crystal & system & functional & remark & result \\
\hline
clean Mo(110) & ordered monolayer of the alkyne C12H5F17 (R-C≡CH → RCC* + ½ H2, R = 1H,1H,2H,2H-perfluorodecyl), packing density 2.38 molecules/nm², 1 per supercell & optB88-vdW on rev-vdW-DF2 geometries & this kind of calculation missed its lab check; such changes were mostly too negative; noisy by about 0.05 eV & ΔΦ 0.04 eV \\
H–Si(111) (one H on each surface Si) & ordered monolayer of the alkene C8H8 (Si-H* + R-CH=CH2 → Si-CH2CH2R*, R = phenyl), packing density 3.91 molecules/nm², 2 per supercell & BEEF-vdW on rev-vdW-DF2 geometries & this kind of calculation missed its lab check; such changes were mostly too negative & work function shift ΔΦ on coating (vacuum-level step, excluding band bending) -0.51 eV \\
clean Cu(111) & ordered monolayer of the alcohol C8H18O (R-OH → RO* + ½ H2, R = octyl), packing density 4.55 molecules/nm², 1 per supercell & BEEF-vdW on rev-vdW-DF2 geometries & this kind of calculation missed its lab check; such changes were mostly too negative & ΔΦ -1.47 eV \\
OH-covered (0001) face of α-Al$_2$O$_3$ bearing 15.3 bridging OH groups per square nanometre & ordered monolayer of the silanetriol C8H20O3Si (O-H* + R-Si(OH)3 → O-Si(OH)2R* + H2O, R = octyl), packing density 3.41 molecules/nm², 2 per supercell & r²SCAN+rVV10 on rev-vdW-DF2 geometries & this kind of calculation missed its lab check; such changes were mostly too negative; the silanes aren't cross-linked & work function shift ΔΦ on coating (vacuum-level step, excluding band bending) 1.61 eV \\